1. O-site F in amorphous In-Ga mixed oxide ([In]:[Ga] = 1:1), at an O site with original Ga–O bond lengths of 1.85, 1.88 and 2.04 Å: HSE06 (remark: a learned potential made the glass; not checked against measurements; one site in one model; includes a lasting rearrangement of the glass) Fermi level, counted upwards from the conduction band minimum, at which the ion takes two electrons and parts into a neutral O vacancy and a distant ion (charge +1) 0.94 eV
2. Cl_O defect in a-In-Ga-Zn-O with a cation ratio of In:Ga:Zn = 1:1:4, O site, first coordination shell in the undefected structure: 2 Ga (1.85, 1.85 Å) + 1 Zn (1.92 Å): HISS (remark: a learned potential made the glass; not checked against measurements; one site in one model) Fermi level, counted upwards from the conduction band minimum, at which the ion takes two electrons and parts into a neutral O vacancy and a distant ion (charge +1) -0.02 eV